With transition-state theory on PBE0-D3(BJ), we obtain for the gas-phase reaction BiH2(OH) → BiH + H2O (remark: not checked against measurements; the products need a change of spin) a log10[k∞(200 °C)/s⁻¹] of -3.5, a log10[k∞(300 °C)/s⁻¹] of -0.5 and a log10[k∞(400 °C)/s⁻¹] of 1.6.
With rev-vdW-DF2//r²SCAN+rVV10, we obtain for the reaction Ga(HCOO)* + F* + HCOOH(g) → Ga(HCOO)2* + HF(g) at a top Ga atom (originally bonded to 5 F) on 5-coordinated surface site of GaF$_3$ (01$\bar{1}$2) (2.01 nm² surface cell) (remark: not checked against measurements; a state may be metastable) a reaction energy ΔE for taking up the ligand of -0.22 eV.
Calculations on interstitial H near the interfaces of the Si(001)/SiO$_2$/Hf$_{0.5}$Zr$_{0.5}$O$_2$ stack (4.8 Å into the amorphous Hf0.5Zr0.5O2 from interface 2, the first interface of SiO2 with Hf0.5Zr0.5O2, bonded to 1 O at charge +1, bonded to 1 Hf + 2 Zr at charge -1) with r²SCAN (remark: one site in one model; shallow levels aren't counted) yield a stable defect charge state q from VBM to CBM of Si of -1 e.
Calculations on wurtzite-type GaN with gadolinium substituted on 16.7% of the cation sites (stress-free, Ga$_{40}$Gd$_8$N$_{48}$ SQS supercell, one configuration) with r²SCAN+rVV10 (remark: not checked against measurements) yield a clamped static relative permittivity perpendicular to the c axis of 10.85 and a static k value along c at fixed strain of 12.64.
With ωB97M-V//ωB97X-D3(BJ), we obtain for the reaction Fe(OH)$_2$⁺(g) → Fe(OH)(g) + OH⁺(g) (remark: not checked against measurements; a ground state's spin is unsure) a fragmentation energy at 0 K of 8.47 eV.
With r²SCAN on r²SCAN+rVV10 geometries, we obtain for a free-standing (101) slab of tetragonal (P42/nmc) HfO$_2$ with 3 cation layers (indexed to lattice parameters 3.6, 3.6 and 5.2 Å, clean slab with relaxed in-plane lattice vectors, areas of the bulk-truncated slab) (remark: not checked against measurements) a parent bulk phase energy with the monoclinic (P21/c) bulk set to zero of 147.5 meV per cation.
With r²SCAN + T-matrix and Boltzmann transport, we obtain for a Ge-for-Al substitution in AlN (-1 charge state, 1 × 10²⁰ defects per cm³, excluding scattering by free carriers, isotropic average) (remark: this method missed its lab check on dopants that give free carriers; the defect's scattering is probably a little low) a phonon thermal conductivity at 200 K of 139 W m-1 K-1, a phonon thermal conductivity at 400 K of 87.3 W m-1 K-1 and a phonon thermal conductivity at 600 K of 66.1 W m-1 K-1.
Calculations on rock salt AlN with Be on 12.5% of the cation sites and compensating vacancies on 4.17% of the N sites (stress-free, one quasi-random Al42Be6N46 cell) with r²SCAN (remark: the same calculation in r2SCAN+rVV10 missed its lab check) yield an energy relative to the wurtzite phase of 363.7 meV per formula unit.
With r²SCAN ΔSCF on r²SCAN+rVV10 geometries, we obtain for a Hf atom (in C10H12HfLaO3; bonded to 3 O, and to 2 O of the surface) of the adsorbed product of the step Hf-O-H* + LaCp3 → Hf-O-La(C5H5)2* + CpH (earlier: HfCl4 binds at O-H and loses Cl as HCl, then H2O replaces the grafted group's Cl with OH, releasing HCl (three times)) on α-cristobalite SiO2(101) with 4.9 single silanols per nm² (coverage 0.61 per nm²) (remark: not checked against measurements; the product may have lower forms; less sure, as electrons probably drifted into a level that the hole pulls down; less sure for a transition metal in a compound) a XPS chemical shift of Hf 4f7/2 vs. Hf bonded to 4 Cl in HfCl$_4$(g) of -1.79 eV and a core-hole screening part of the Hf 4f7/2 CLS relative to Hf coordinated to 4 Cl in an isolated HfCl$_4$ molecule of -0.45 eV.
Calculations on an N atom (in C4H12N2Si; bonded to 2 C and Si, and to Ru of the surface) of reacted SiH2(NMe2)2 (split into C4H12N2Si (on O and Ru) and 2 × H (on Ru)) on Ru(0001) with a quarter monolayer of atomic oxygen adsorbed at hcp hollows in a (2×2) arrangement (surface coverage 0.99 nm⁻²) with r²SCAN+rVV10 (remark: other products may be lower) yield a min. N-C bond distance of 1.47 Å, a length of the longest nitrogen–carbon bond of 1.48 Å, an interatomic distance between bonded N and Si atoms of 1.83 Å, a N–Ru(surf) bond length of 2.24 Å and a height above the topmost non-hydrogen atom of the adsorbate-free surface of 1.1 Å.
With LAK, we obtain for Cl_O in W(110)/m-HfO$_2$(010)/W(110) (O excess of 5.6 nm⁻²) (2.1 angstrom from the electrode's outer atomic plane at interface no. 1, bonding partners 2 Hf and 2 W, 9.4×10¹³ per square centimetre) (remark: one site in one model; the defect moves or rebonds away from this site; includes another atom's leaving its site) a Bader electrons gained by the electrode from the defect of 0.53 and a Bader charge of the Cl atom of -0.77 e.
With RPBE + transition-state theory with r²SCAN vibrations, we obtain for a single Si vacancy at the Si-terminated (111) surface of C54 TiSi$_2$ (top atoms shifted to the lowest form found in the cut's own cell, with a the shortest axis and c the longest) (remark: the same calculation in r2SCAN missed its lab check on pure metals' adatoms; its lowest form is 2 × Si vacancy plus Si adatom; a lower path may exist; a lower form of the defect may exist; the path runs obliquely to this direction) a log10 of the defect diffusion coefficient along [$\bar{1}$10] in cm²/s at 300 °C of -9.8, a lg(δD) for surface mass transport parallel to [$\bar{1}$10], δD in cm³/s, T = 100 °C, stoichiometric crystal of -28.4, a lg(δD) for surface mass transport parallel to [$\bar{1}$10], δD in cm³/s, T = 300 °C, stoichiometric crystal of -22.1 and a lg(δD) for surface mass transport parallel to [$\bar{1}$10], δD in cm³/s, T = 400 °C, stoichiometric crystal of -20.4.
Calculations on the aqueous reaction of the singlet octahedral complex [Sn(OH)$_5$(H$_2$O)]⁻ to give the singlet trigonal-bipyramidal complex [Sn(OH)$_5$]⁻ (reaction balanced with liquid water) with r²SCAN-D4/SMD//B3LYP-D4 with no outer waters (remark: not checked against measurements) yield a ΔG° at 25 °C of 0.2 kJ mol⁻¹.
Calculations on the solution equilibrium [Ru(H$_2$O)$_6$]^3+ + C$_6$H$_4$NO$_2$^- <=> [Ru(C$_6$H$_4$NO$_2$)(H$_2$O)$_4$]^2+ + 2 H$_2$O with water as the solvent (ligand, in any protonation state: picolinate) with ωB97M-V/SMD//B3LYP-D4 with no outer waters (remark: this method missed its lab check; the method's mean absolute error on like measurements is 8.1 log units) yield a log K for binding at 25 °C of 27.1 and a standard Gibbs free energy of reaction at 25 °C of -154.5 kJ mol⁻¹.
Calculations on cubic (zinc blende) Al$_{0.67}$Sc$_{0.33}$N with 8.33% cation substitution by Ca and 8.33% anion substitution by O (stress-free, Al$_{28}$Sc$_{16}$Ca$_4$N$_{44}$O$_4$ SQS supercell, one configuration) with LDA (remark: not checked against measurements) yield an energy relative to the wurtzite phase of 139.7 meV per formula unit.
Calculations on electron-impact ion-pair formation from gas-phase BOCl giving BO⁺ and Cl⁻ with B2GP-PLYP-D3(BJ)//ωB97X-D3(BJ) (remark: not checked against measurements) yield a thermochemical onset at 0 K of 14.64 eV.